Task: estimate the rev-vdW-DF2 result for an ordered monolayer of the sulfonic acid C6H6O3S (R-SO3H → RSO3* + ½ H2, R = phenyl) on Ir(111) (clean surface) (grafting density 4.49 molecules/nm², 2 per simulation cell) (remark: not checked against measurements; a thicker slab probably binds a little more strongly).
Answer: ΔE$_{rxn}$ per molecule (vs uncoated surface + gas, negative if favourable) -1.17 eV and monolayer formation energy per unit area from the uncoated surface and the gas (negative if favourable) -5.2 eV/nm²

Q: What does r2SCAN+rVV10 on rev-vdW-DF2 geometries give for an ordered monolayer of the alcohol C4H10O (R-OH → RO* + H*, R = butyl, H* on a surface anion) on bare (10$\bar{1}$0)-oriented GaN surface (grafting density 2.43 molecules/nm², 2 per simulation cell) (remark: not checked against measurements)?
A: The ΔE$_{rxn}$ per molecule (vs uncoated surface + gas, negative if favourable) is -2.88 eV.

Task: estimate the optB88-vdW on rev-vdW-DF2 geometries result for an ordered monolayer of the carboxylic acid C3H6O2 (R-COOH → RCOO* + ½ H2, R = ethyl) on Rh(111) (clean surface) (grafting density 5.36 molecules/nm², 1 per simulation cell) (remark: not checked against measurements).
Answer: ΔE$_{rxn}$ per molecule (vs uncoated surface + gas, negative if favourable) -1.18 eV

Task: estimate the rev-vdW-DF2 result for an ordered monolayer of the carboxylic acid C9H18O2 (R-COOH → RCOO* + H*, R = octyl, H* on a surface anion) on bare AlN(10-10) (3.24 molecules per nm², 1 per cell) (remark: not checked against measurements).
Answer: ΔE$_{rxn}$ per molecule (vs uncoated surface + gas, negative if favourable) -5.11 eV and monolayer formation energy per unit area from the uncoated surface and the gas (negative if favourable) -16.6 eV/nm²

Q: What does r2SCAN+rVV10 on rev-vdW-DF2 geometries give for an ordered monolayer of the phosphonic acid C12H27O3P (R-PO(OH)2 → RPO3H* + ½ H2, R = dodecyl) on bare (110)-oriented NiAl surface (grafting density 3.46 molecules/nm², 2 per simulation cell) (remark: not checked against measurements)?
A: The ΔE$_{rxn}$ per molecule (vs uncoated surface + gas, negative if favourable) is -3.19 eV and the work function of the unfunctionalized surface is 4.87 eV.

Q: What does r2SCAN+rVV10 on rev-vdW-DF2 geometries give for an ordered monolayer of the sulfonic acid C4H10O3S (R-SO3H → RSO3* + H*, R = butyl, H* on a surface anion) on bare wurtzite ZnO(10-10) (2.39 molecules per nm², 2 per cell) (remark: not checked against measurements)?
A: The ΔE$_{rxn}$ per molecule (vs uncoated surface + gas, negative if favourable) is -3.29 eV.

Task: estimate the r2SCAN+rVV10 on rev-vdW-DF2 geometries result for an ordered monolayer of the thiol C11H24S (R-SH → RS* + H*, R = undecyl, H* on a surface anion) on bare rutile TiO2(110) (2.61 molecules per nm², 1 per cell) (remark: not checked against measurements; sensitive to the slab's thickness).
Answer: ΔE$_{rxn}$ per molecule (vs uncoated surface + gas, negative if favourable) -1.82 eV

Q: What does optB88-vdW on rev-vdW-DF2 geometries give for an ordered monolayer of the sulfonic acid C8H18O3S (R-SO3H → RSO3* + H*, R = octyl, H* on a surface anion) on bare tetragonal SrTiO3(001), TiO2-ended (grafting density 4.95 molecules/nm², 3 per simulation cell) (remark: not checked against measurements)?
A: The ΔE$_{rxn}$ per molecule (vs uncoated surface + gas, negative if favourable) is -3.05 eV.